Calculated properties

Calculations on F on O's site in Nb2P4O15 (P21) (site 2a at 0.16 0.21 0.32) with r²SCAN with HSE06 band edges (remark: further charges may be stable) yield a classical barrier height Eb for nonradiative h⁺ capture at q = 0 of 2.15 eV.
With DFT-r2SCAN, we obtain for PtAu(SO4)2 (C2/m, #12) an EFG Vzz (Au) of -23.9 ×10²¹ V/m², an electric field gradient asymmetry η at the gold nucleus of 0.19, an abs(CQ) for Au of 317 MHz and a highest zero-field quadrupole resonance frequency of the Au nuclei of 159 MHz.